hydroxylated α-quartz SiO2(0001) with 9.7 geminal silanols per nm², etch step (*O)2SiF2 + HF(g) + NH3(g) → (*O)SiF3 + *OH + NH3(g) (HF breaking the Si-O back bond, with NH3 as the proton's relay), lateral cell area of 1.44 nm² by HSE06-D3(BJ)//r2SCAN+rVV10 (remark: not checked against measurements) -> total binding energy of the two co-adsorbed molecules before reaction (negative if bound) -1.49 eV, reaction energy from the separated reactants to the separated products 0.09 eV, E_rxn at the best site found, isolated reactants to isolated products -0.27 eV, ΔE_rxn (separated reactants → adsorbed products, before desorption) -0.47 eV